## bare r-TiO2(110) (r = rutile), ligand transfer O* + MoF6 → O-MoF5* + F*, which hands F to a top Ti atom (originally bonded to 5 O), A = 1.15 nm² per surface cell
HSE06-D3(BJ)//r2SCAN+rVV10 results
remark: not checked against measurements; a barrierless path may exist; its electronic state is in doubt; sensitive to the slab's thickness
activation barrier (from the adsorbed state): 0.39 eV
overall barrier (largest rise from any state to a later one): 0.39 eV

## non-crystalline In–Ga–Zn oxide with [In]:[Ga]:[Zn] = 5:1:3, O atom (bonded to 1 Ga and 3 Zn; 3.90 Å from the defect) at an O vacancy (charge 0; the missing O was bonded to 2 In, 1 Ga and 1 Zn; nearest metals In at 1.7 Å, In at 1.9 Å, Zn at 2.6 Å, Ga at 3.2 Å and Ga at 3.3 Å)
LAK on r2SCAN geometries results
remark: such values missed their lab check; a learned potential made the glass
quadrupole coupling C_Q of ¹⁷O: 3.18 MHz

## CuAu-I ordered InGaAs2, complex of a hydrogen interstitial and a vacant indium site (H_i–Va_In), In and Ga in alternate (001) planes (the real alloy is mostly random), charge -2, Cs symmetry, local vibrational mode: the 2nd highest of 3, a bend or wag of H across its bond to As
DFT-r2SCAN results
harmonic wavenumber: 580 cm-1
harmonic wavenumber (64-site cell, one k-point): 583 cm-1
harmonic wavenumber (D in place of the defect's H): 416 cm-1

## amorphous organosilicate dielectric (SiCOH) containing one -CH3 group per silicon atom (simulated as Si22C22O33H66), reaction Si-CH3 + CH3OH → Si-OCH3 + CH4 of one molecule with one Si-CH3 bond, averaged over 3 representative bonds
PBE0-D3(BJ) on r2SCAN+rVV10 geometries results
remark: barely checked against measurements; the glass is a bond-switching model; probably about 0.2 eV too low, to judge by coupled cluster on molecules
transition-state energy (relative to the free gas and the empty glass): 2.03 eV
activation barrier (from the molecule's lowest state beside the bond): 2.17 eV

## 4H-silicon carbide [P6_3mc], complex of a silicon antisite on the carbon site and a nitrogen substitutional on carbon (Si_C–N_C), 4H polytype, charge 0, spin 1/2, on the hexagonal site of C and the quasi-cubic site of C, about Cs symmetry, nucleus: Si with 4 Si at 2.15 to 2.19 Å, part of the defect, 2.17 Å from the atom with the most spin
r2SCAN on HSE06 geometries results
remark: this charge is never the stable one
net spin on the atom (in its Voronoi cell): 0.007 electrons

## In2O3 in the amorphous state, O atom (bonded to 4 In; 2.59 Å from the defect) at an O vacancy (charge 0; the missing O was bonded to 4 In; nearest metals In at 1.7 Å, In at 2.0 Å, In at 2.3 Å, In at 2.7 Å and In at 3.4 Å)
HSE06 on r2SCAN geometries results
remark: such values missed their lab check; a learned potential made the glass
quadrupole coupling C_Q of ¹⁷O: 4.41 MHz

## Mg-doped cubic BN (F-43m) with 6.25% of the B sites substituted (5.3×10²¹ cm⁻³), periodically doped with neutral impurities, r2SCAN cell parameters from before doping, excluding SOC
DFT-r2SCAN results
remark: the same calculation in HSE06 missed its lab check
optical effective mass (undoped host with as many holes in rigid bands): 0.758 m_e
unscreened plasma energy (undoped host with as many holes in rigid bands): 3.11 eV

## monoclinic HfO2(001) between Ti3AlC(001) electrodes, O atom (bonded to 1 Al at 1.86 Å and 2 Hf at 2.03 to 2.08 Å; 3.1 Å from the defect's centre; 2.0 Å into the monoclinic HfO2(001) from the electrode's outer plane) at Si on Ti's site (in the electrode's outer plane) in a stack
LAK ΔSCF on r2SCAN geometries results
remark: atoms' shifts narrowly missed their lab check; one small model of the interface; atoms move off their sites; the stack's own moments are left out; the oxide's binding energies are probably too high
core-level O 1s binding energy (from the Fermi level, calibrated to one measured line): 531.04 eV

## α-cristobalite SiO2(101) surface with 4.9 single silanol groups per nm², band of the Si-O stretch of OH bonded to Hf and Si (one mode per cell) at the reacting site after the step Hf-O-H* + SiMe3(NMe2) → Hf-O-SiMe3* + HNMe2 (earlier: HfCl4 binds at O-H and loses Cl as HCl, then H2O replaces the grafted group's Cl with OH, releasing HCl (three times)), A_cell = 1.6 nm²
r2SCAN+rVV10 results
remark: the product may have lower forms
mean length of the stretching bonds: 1.665 Å
Cartesian force constant between the bond's two atoms (along the bond): 20.5 eV/Å²
share of the named motion in the band: 68 %

## α-Al2O3 [R-3c], Ga on Al's site next to a vacancy of Al, charge -2, spin 1/2, about C1 symmetry, nucleus: Ga with 6 O at 1.81 to 2.19 Å, part of the defect, 4.13 Å from the atom with the most spin
DD-PBE0 on HSE06 geometries results
remark: the isotropic part lacks core polarization
isotropic ⁶⁹Ga hyperfine coupling a: -2.02 MHz
axial ⁶⁹Ga hyperfine coupling b (A∥ = a + 2b): 0.26 MHz

## non-crystalline In–Ga–Zn oxide with [In]:[Ga]:[Zn] = 1:2:1, O atom (bonded to 1 In and 2 Ga; 3.86 Å from the defect) at an O vacancy with one H 2.4 Å away (charge -1; as H on metal; the missing O was bonded to 3 Ga; the metals nearest to the vacant site are Ga at 1.4 Å, Zn at 2.0 Å, Ga at 2.3 Å, Zn at 3.0 Å and Ga at 3.2 Å)
LAK on r2SCAN geometries results
remark: such values missed their lab check; a learned potential made the glass; metals trap two of the electrons, and in HSE06 such forms are almost never as stable as charge +1
quadrupole coupling C_Q of ¹⁷O: 5.33 MHz

## O interstitial in amorphous In-Ga-Zn-O (In:Ga:Zn = 2:3:1), average over sites
DFT-r2SCAN results
remark: a learned potential made the glass; not checked against measurements; it may sooner change its charge at some sites; a lower hop is often missed
lowest single-hop barrier (charge -2, the spare oxide ion moves on): 0.85 eV

## non-crystalline In–Ga–Zn oxide with [In]:[Ga]:[Zn] = 1:4:1, O atom (neighbours Ga at 1.84 Å (which has 4 O), Ga at 1.86 Å (4 O), Zn at 2.01 Å (4 O); 2.18 Å from the defect) at an O vacancy (charge +2; the missing O was bonded to 2 Ga and 1 Zn; nearest metals Ga at 2.0 Å, Ga at 2.3 Å, Ga at 2.6 Å, Zn at 2.7 Å and In at 3.4 Å), smeared by 1 eV, energy axis anchored to the peak position measured for ZnO
LAK with a full core hole on r2SCAN geometries results
remark: such values missed their lab check; a learned potential made the glass; includes a lasting rearrangement of the glass
onset of the O K-edge absorption (where the cross-section reaches 0.25 Mb): 532.34 eV
centroid of the O K-edge absorption (over 528 to 548 eV): 538.76 eV
peak energy of the O K-edge absorption (1st of 2 peaks): 535.1 eV
peak energy of the O K-edge absorption (2nd of 2 peaks): 538.2 eV

## gaseous GeHI, name: iodogermylene
binary-encounter-Bethe (BEB) theory on Hartree-Fock orbitals with an ωB97M-V threshold results
remark: this method missed its lab check
peak total electron-impact ionization cross section: 9.89 Å²

## amorphous In-Zn oxide (In:Zn = 1:1), In atom (bonded to 6 O; 3.56 Å from the defect) at an O vacancy holding two H (charge +2; as one H on metal and a hydroxyl; the missing O was bonded to 2 In and 2 Zn; nearest metals Zn at 1.9 Å, In at 2.1 Å, Zn at 2.6 Å, In at 3.0 Å and In at 3.6 Å)
LAK on r2SCAN geometries results
remark: such values missed their lab check, which had only other elements; a learned potential made the glass
quadrupole coupling C_Q of ¹¹⁵In: -272 MHz

## gaseous Cr(CO)4(PH3), name: tetracarbonyl(phosphine)chromium
binary-encounter-Bethe (BEB) theory on Hartree-Fock orbitals with an ωB97M-V threshold results
remark: not checked against measurements; its ionization threshold is unsure
peak total electron-impact ionization cross section: 18.3 Å²
electron energy at the peak of the ionization cross section: 90 eV